First-principles data

1. ordinary C–C bond in the vicinity of the interface of SiO2 with the polar surfaces of 4H-SiC (model 4), 4H-SiC(0001) Si-face/SiO2, interface no. 1, 1.1 Å on the semiconductor side: DFT-HSE06 (remark: one site in one model; the defect moves or rebonds away from this site; this method missed its lab check) +2/0 CTL referenced to the 4H-SiC VBM 0.10 eV